DFT results

1. Cd3InIr2Sr4 (space group Cm): HSE06 V/N 29.0 Å^3/atom
2. Ta3AlC2 (space group P63/mmc), In substituting for Ta (3-fold site), 1 in 24: HSE06 (remark: doubtful: it includes the strain energy of another functional's geometry) substitutional energy 4.39 eV
3. Ge2Ni3Zr (space group P6_3/mmc), (10-10) face, 3.4 Å thick: PBEsol surface energy 1.92 J/m2
4. Cu2Hf3PtZn3 (space group P-62m), (10-10) face, 11.8 Å thick: r²SCAN+SOC (remark: doubtful: it includes the strain energy of another functional's geometry) surface energy 2.23 J/m2